| Formula | Space group | System | Theory | Remark | Result | experimental value |
|---|---|---|---|---|---|---|
| CrLa₂P₄Ru₃ | P-4m2 | - | MACE-MPA-0 (machine-learned potential) | without LO-TO splitting | top optical phonon 262 cm-1 | - |
| Br₅ClHfK₂ | I4mm | - | DFT-HSE06 | - | volume 33.7 Å³/atom | - |
| epsilon-Fe₃Ge | - | - | MS2 | - | net moment 1.64 μB/atom | saturation moment per atom 1.65 μB (ε (hexagonal)) |
| La₃PbRu | Pm-3m | - | PET-OMAD-S (machine-learned potential) | - | shear modulus (Hill average) 15.15 GPa; Young's modulus (Hill average) 41.32 GPa; elastic constant C11 83.00 GPa; elastic constant C12 34.27 GPa; elastic constant C44 10.91 GPa; Poisson's ratio (Hill average) 0.364 | - |
| Ga₃InP₂Sb₂ | Cmm2 | - | DFT-r2SCAN | - | bulk modulus 63 GPa | - |
| O₆Sc₂SnZn | R3 | at the lattice parameters of ZnIn₂SnO₆ | DFT-PBEsol | - | hole mass (harmonic mean over directions) 1.840 m_e; median energy of the optical transitions 7.279 eV | - |
| BaGeIrO₆ | P312 | - | TM | - | volume 14.7 Å³/atom | - |
| nitrogen oxychloride | Pnma | - | rVV10 | - | density 2.037 g/cm³; mean distance to the nearest neighbour 1.588 Å; lattice constant a 5.136 Å; lattice constant c 11.59 Å | - |